Calculations on an O atom (bonded to 2 In and 1 Ga; 3.52 Å from the defect) at an O vacancy holding two H (charge 0; as two H on metals; the missing O was bonded to 3 In; nearest metals In at 2.1 Å, In at 2.2 Å, In at 2.2 Å, In at 3.0 Å and In at 3.4 Å) in amorphous In-Ga-Zn oxide (In:Ga:Zn = 4:1:1) with HSE06 on r²SCAN geometries (remark: such values missed their lab check; a learned potential made the glass) yield a ¹⁷O NMR quadrupolar coupling parameter C_Q of 4.35 MHz.